DFT results

Cd4Hg3S6Se (space group P1), Te at the S position (TeS) (site 6 of 6), substitution level 1/12
functional: HSE06
calculated largest eigenvalue gap in the neighborhood of the Fermi level: 1.051 eV
calculated energy gap between occupied and unoccupied states: 1.051 eV

WRh5 (space group P-62m), neutral antisite Rh on the W sublattice (RhW), Rh-rich environment, 36 atoms per supercell
functional: r²SCAN
defect formation energy: 0.1 eV

Y3BiO4Se2 (space group Amm2)
functional: LDA
remark: doubtful: it includes the strain energy of another functional's geometry
ΔH_mix relative to Bi2O2Se (I4/mmm) and Y2O2Se (I4/mmm): 12.13 meV per atom

Sc2V2GeSi (space group P4mm)
functional: LDA
density of states within about 0.4 eV of the Fermi energy: 0.867 states/eV per atom
max. atomic spin moment m_s: 0.000 Bohr magnetons